Computed values

When Li₃GaP₂ (Ibam, No. 72) is calculated with r²SCAN, the heat of formation is -0.7 eV per atom.
When A-site-ordered perovskite YMn₃Al₄O₁₂ is calculated with r²SCAN+U, the oxygen 2p occupation number per atom is 5.1 and the occupied O 2p band center relative to the valence band maximum is -2.70 eV.